Calculated properties

GdRu15RhGe15 (R3); DFT (r2SCAN); density: 10.12 g/cm³; energy above competing phases: 104 meV/atom; cohesive energy: 5.31 eV/atom
Sc5Sb4Se (Immm); DFT (r2SCAN); density: 5.37 g/cm³; energy above competing phases: 10 meV/atom; cohesive energy: 4.54 eV/atom; states at Fermi level: 0.26 per eV per atom
Cu4MgBeSi2Te8 (P-4); r2SCAN+rVV10; density: 5.43 g/cm³; energy above competing phases: 30 meV/atom; cohesive energy: 3.48 eV/atom
K4CuAgBi2 (C2/m); r2SCAN+rVV10; density: 4.56 g/cm³; cohesive energy: 2.35 eV/atom